## surface-hydroxylated m-ZrO2(001) (7.5 OH_br/nm²), surface Zr atom (bonded to 6 O, and to N of the adsorbate; 1.0 Å below the adsorbate-free surface's top heavy atom) beside the adsorbed product of the step O-H* + Ta(NtBu)(NEt2)3 → O-Ta(NtBu)(NEt2)2* + HNEt2, coverage 0.93 per nm²
PBEsol ΔSCF on r2SCAN+rVV10 geometries results
remark: its lab check passed, but had no case like this; its calibration, in a metal, may not carry over; the product may have lower forms; less sure for a transition metal in a compound
E_B(Zr 3d5/2) (adsorbate-free surface E_vac = 0, calibrated to one experimental line): 186.10 eV